Simulation summary

| crystal | system | method | remark | energy of the segregated solute minus that of the solute on a substitutional site in bulk CuAl$_{2}$ [eV] |
|---|---|---|---|---|
| Cu substituting for Al at the (101)[010] symmetric tilt grain boundary in θ-CuAl2 | substituting for Al 3.5 Å from the boundary plane, one antisite atom per 0.92 nm² | r2SCAN | not checked against measurements; a lower structure of the clean boundary exists | -0.08 |